BLYP run on vacancy-ordered double perovskite rubidium hexachlorostannate [Fm-3m] finished: isotropic Poisson ratio (VRH) = 0.296, longitudinal acoustic velocity (polycrystalline average) = 2.409 km s⁻¹, polycrystalline shear wave velocity = 1.296 km s⁻¹, Debye characteristic temperature from elastic data = 133.6 K
rev-vdW-DF2 run on 3R-molybdenum diselenide, +1% biaxial strain in the (0001) plane, other dimensions held finished: energy relative to the unstrained structure = 2.537 meV atom⁻¹, average in-plane stress (σxx + σyy)/2 (tensile > 0) = 2.112 GPa
hybrid DFT (HSE06) run on indium monoselenide (InSe), sheet, +2% biaxial strain in its plane (remark: doubtful: the step to a band edge, which was taken from another method's bands, may not hold here) finished: calculated bandgap = 1.77 eV
DFT (PBEsol) run on orthorhombic WTiSi4 [F222], +0.8% biaxial strain in the (001) plane finished: near-Fermi-level density of states (DOS, window half-width ≈ 0.2 eV) = 0.334 states/eV per atom, energy relative to the unstrained structure = 1.593 meV atom⁻¹, average in-plane stress (σxx + σyy)/2 (tensile > 0) = 2.546 GPa
DFT (PBEsol) run on orthorhombic bismuth antimonate (BiSbO4) [Cmmm], at 12 GPa finished: lowest optical phonon frequency at Γ (imaginary shown as negative) = -83.41 1/cm
DFT (PBEsol) run on Sn2GeSeTe2 [P3m1] finished: mean atomic volume = 27.8 A^3/atom
PBE+D3(BJ) run on trigonal AlGa2As3 [P3m1] finished: mean atomic volume = 22.9 A^3/atom
AM05 run on hexagonal Co6ZrGe3Si3 [P-6m2], +0.8% uniaxial strain along [1-100] finished: calculated bandgap = 0.00 eV
DFT (LDA) run on rhombohedral Zn4CdCoO6 [R3] finished: mean atomic volume = 12.0 A^3/atom
DFT (PBEsol) run on tetragonal AlPd2Ir2As [P4mm] finished: enthalpy of formation = -0.30 eV atom⁻¹
DFT (PBEsol) run on rhombohedral AlInZn3O6 [R3m], +1% uniaxial strain along [0001] finished: average lateral strain = -0.307 %
PET-MAD-S 1.6 (machine-learned potential) run on cubic InTlK2 [F-43m], -1.6% uniaxial strain along [110] finished: energy relative to the unstrained structure = 0.542 meV atom⁻¹, uniaxial normal stress (compression negative) = -0.349 GPa